First-principles data

## α-cristobalite SiO2(101) surface with 4.9 single silanol groups per nm², C atom (in C9H23HfN2O; bonded to H, O and 2 C) of the adsorbed product of the step O-Hf(NEtMe)3* + iPrOH → O-Hf(NEtMe)2(OiPr)* + HNEtMe (earlier: Hf(NEtMe)4 binds at O-H and loses NEtMe as HNEtMe), adsorbed at an areal density of 0.61/nm²
r2SCAN ΔSCF on r2SCAN+rVV10 geometries results
remark: not checked against measurements; the product may have lower forms
core-level C 1s binding-energy shift (relative to C bonded to H, O and 2 C in gaseous iPrOH): -0.51 eV
initial-state part of the C 1s shift (relative to C bonded to H, O and 2 C in gaseous iPrOH): 0.51 eV
final-state (screening) part of the C 1s shift (relative to C bonded to H, O and 2 C in gaseous iPrOH): -1.02 eV

## hydrogen-passivated Si(100)-2×1 surface with a single H on every dimer atom, C atom (in C4F5; bonded to 2 F and C; 2.6 Å above the adsorbate-free surface's top heavy atom) of reacted hexafluorobutadiene (split into C4F5 (on Si) and F (on Si)), adsorbed at an areal density of 0.85/nm²
HSE06 ΔSCF on r2SCAN+rVV10 geometries results
remark: not checked against measurements; other products may be lower; less sure, as electrons probably drifted into a level that the hole pulls down
ΔBE(C 1s) vs. C bonded to 2 F and C in C4F6(g): -2.40 eV

## clean TiN(100) slab, C atom (bonded to H, C and S, and to Ti of the surface; one of 2 alike) of intact adsorbed thiophene, adsorbed at an areal density of 0.86/nm²
r2SCAN ΔSCF on r2SCAN+rVV10 geometries results
remark: not checked against measurements
core-level C 1s binding-energy shift (relative to C bonded to H, C and S in gaseous thiophene, after adding the adsorbate-free surface's work function): -3.76 eV
initial-state part of the C 1s shift (relative to C bonded to H, C and S in gaseous thiophene, after adding the adsorbate-free surface's work function): -1.25 eV
final-state (screening) part of the C 1s shift (relative to C bonded to H, C and S in gaseous thiophene, after adding the adsorbate-free surface's work function): -2.51 eV

## Si0.5Ge0.5(100)-(2×1), with one H on each dimer atom, C atom (in C2H6Al; bonded to 3 H and Al; one of 2 alike) of reacted AlMe3 (split into C2H6Al (on Ge) and CH3 (on Si)), coverage 0.82 per nm²
PBEsol ΔSCF on r2SCAN+rVV10 geometries results
remark: not checked against measurements; one random arrangement of the alloy; other products may be lower
C 1s binding energy shift relative to C bonded to 3 H and Al in gas-phase trimethylaluminum: -1.37 eV

## hydroxylated α-Al2O3 (0001) facet with bridge-bonded OH at a surface concentration of 15.3/nm², C atom (in C4H12N2Zr; bonded to 3 H and N; one of 4 alike) of the adsorbed product of the step O-H* + O-Zr(NMe2)3* → (O)2Zr(NMe2)2* + HNMe2 (earlier: Zr(NMe2)4 binds at O-H and loses NMe2 as HNMe2), adsorbed at an areal density of 0.73/nm²
r2SCAN ΔSCF on r2SCAN+rVV10 geometries results
remark: not checked against measurements; the product may have lower forms
change in C 1s binding energy from that of C bonded to 3 H and N in tetrakis(dimethylamino)zirconium vapour: -1.21 eV
initial-state ΔBE of C 1s (reference: C bonded to 3 H and N in Zr(NMe2)4 vapor): -0.48 eV
final-state (screening) part of the C 1s shift (relative to C bonded to 3 H and N in gaseous Zr(NMe2)4): -0.73 eV

## bare (001) surface of C54-TiSi2, C atom (bonded to H and 3 F) of intact adsorbed CHF3, adsorbed at an areal density of 0.64/nm²
RPBE ΔSCF on r2SCAN+rVV10 geometries results
remark: not checked against measurements; the thin slab distorts; the surface is metastable, as it has a lower form
work-function-corrected C 1s binding-energy shift (φ of the adsorbate-free surface added) relative to C coordinated by H and 3 F in the free CHF3 molecule: -2.74 eV

## clean AlN(10-10) slab, C atom (bonded to 3 H and C; one of 2 alike) of intact adsorbed acetylacetone (enol), adsorbed at an areal density of 1.08/nm²
HSE06 ΔSCF on r2SCAN+rVV10 geometries results
remark: not checked against measurements; at best metastable, as a reacted form is lower
C 1s core-level shift (CLS) referenced to the C atom bonded to 3 H and one C, 1.50 Å from the adjacent heavy atom, in an isolated acetylacetone molecule: -0.85 eV

## Ru(0001)-(2×2) with 0.25 ML of O in hcp sites, C atom (bonded to H, 2 C and Co; one of 9 alike) of intact adsorbed CoCp2, adsorbed at an areal density of 0.99/nm²
r2SCAN ΔSCF on r2SCAN+rVV10 geometries results
remark: not checked against measurements; the hole is probably overscreened in this small cell
C 1s binding energy shift relative to C bonded to 4 H in gas-phase CH4, with the work function of the adsorbate-free surface added: -0.24 eV
screening contribution to the C 1s binding energy shift with respect to C bound to 4 H in gaseous CH4, with the work function of the adsorbate-free surface added: -3.81 eV

## bare Ir(111), C atom (bonded to 2 H and C, and to Ir of the surface; one of 2 alike) of intact adsorbed C2H4, coverage 0.98 per nm²
RPBE ΔSCF on r2SCAN+rVV10 geometries results
remark: not checked against measurements
C 1s core-level shift (CLS) referenced to C with 2 H and one C as neighbors in the free C2H4 molecule, with the surface's pre-adsorption work function added: -2.40 eV

## bare (-111) surface of monoclinic HfO2, C atom (bonded to 2 H, C and Ga; C-C 1.53 Å, C-Ga 1.98 Å) of intact adsorbed GaEt3, adsorbed at an areal density of 0.76/nm²
PBEsol ΔSCF on r2SCAN+rVV10 geometries results
remark: not checked against measurements
core-level C 1s binding-energy shift (relative to C bonded to 2 H, C and Ga in gaseous GaEt3): -1.15 eV

## hydroxylated monoclinic ZrO2(-111), with 4.5 bridging OH per nm², C atom (bonded to 3 H and N; one of 2 alike) of intact adsorbed SiMe3(NMe2), coverage 0.75 per nm²
HSE06 ΔSCF on r2SCAN+rVV10 geometries results
remark: not checked against measurements; a bond of the surface opens
C 1s core-level shift (CLS) from the C site with 3 H and one N as nearest neighbors in an isolated DMATMS molecule: -1.09 eV

## Mo(110) surface with a 1/2 ML (2×1) oxygen overlayer in threefold sites, C atom (in C9H17HfN2; bonded to 3 H and N; one of 4 alike) of reacted HfCp(NMe2)3 (split into C9H17HfN2 (on Mo and O) and C2H6N (on Mo)), adsorbed at an areal density of 0.89/nm²
PBEsol ΔSCF on r2SCAN+rVV10 geometries results
remark: not checked against measurements; other products may be lower
C 1s core-level shift relative to C bonded to 3 H and N in gas-phase HfCp(NMe2)3, with the work function of the adsorbate-free surface added: -0.50 eV

## clean RuAl(110) slab, C atom (in C2H5; bonded to 2 H and C, and to 2 Ru of the surface; one of 2 alike) of reacted GaEt3 (split into C2H5Ga (on Al and Ru) and 2 × C2H5 (on Ru)), adsorbed at an areal density of 1.00/nm²
PBEsol ΔSCF on r2SCAN+rVV10 geometries results
remark: not checked against measurements; other products may be lower
core-level C 1s binding-energy shift (relative to C bonded to 2 H, C and Ga in gaseous GaEt3, after adding the adsorbate-free surface's work function): 0.09 eV

## bare W(110), C atom (in C4H4; bonded to H and C, and to 2 W of the surface) of reacted thiophene (split into C4H4 (on W) and S (on W)), coverage 0.88 per nm²
RPBE ΔSCF on r2SCAN+rVV10 geometries results
remark: not checked against measurements; other products may be lower
core-level C 1s binding-energy shift (relative to C bonded to H, C and S in gaseous thiophene, after adding the adsorbate-free surface's work function): -3.03 eV

## amorphous Si3N4 slab terminated by NH2 (4.3 nm⁻²) and NH (4.3 nm⁻²), C atom (bonded to 3 H and C) of intact adsorbed BuNH2, adsorbed at an areal density of 0.86/nm²
PBEsol ΔSCF on r2SCAN+rVV10 geometries results
remark: not checked against measurements; one small patch, and a learned potential made the glass; the surface is metastable, as it has a lower form; a bond of the surface opens
core-level C 1s binding-energy shift (relative to C bonded to 3 H and C in gaseous BuNH2): -0.53 eV

## CoSi2(111) (bare, Si-Co-Si termination), C atom (bonded to 3 H and Pt; 5.5 Å above the adsorbate-free surface's top heavy atom; one of 2 alike) of intact adsorbed Pt(MeCp)Me3, adsorbed at an areal density of 0.91/nm²
RPBE ΔSCF on r2SCAN+rVV10 geometries results
remark: not checked against measurements; a charge-transfer final state, so the main line may lie higher
ΔBE(C 1s) vs. C bonded to 3 H and Pt in MeCpPtMe3(g), after adding the work function Φ of the adsorbate-free surface: 0.15 eV

## diamond-cubic Ge in Fd-3m, C on Ge's site next to interstitial O, at the measured lattice, charge 0, atom: C with 4 Ge at 2.05 to 2.11 Å, part of the defect
HSE06 ΔSCF on r2SCAN geometries results
remark: such values missed their lab check; one k-point can split like atoms by about 0.3 eV
C 1s XPS chemical shift vs. C on the Ge site (q = 0): -0.23 eV

## adsorbate-free Rh(111), C atom (bonded to O and 2 C, and to Rh of the surface; C-O 1.37 Å, C-C 1.47 to 1.52 Å, C-surface Rh 2.12 Å) of intact adsorbed hexafluoroacetylacetone (enol), adsorbed at an areal density of 1.01/nm²
r2SCAN ΔSCF on r2SCAN+rVV10 geometries results
remark: not checked against measurements
core-level C 1s binding-energy shift (relative to C bonded to O and 2 C in gaseous Hhfac, 1.23, 1.43 and 1.54 Å from its heavy neighbours, after adding the adsorbate-free surface's work function): -3.99 eV
initial-state part of the C 1s shift (relative to C bonded to O and 2 C in gaseous Hhfac, 1.23, 1.43 and 1.54 Å from its heavy neighbours, after adding the adsorbate-free surface's work function): -0.78 eV
final-state (screening) part of the C 1s shift (relative to C bonded to O and 2 C in gaseous Hhfac, 1.23, 1.43 and 1.54 Å from its heavy neighbours, after adding the adsorbate-free surface's work function): -3.21 eV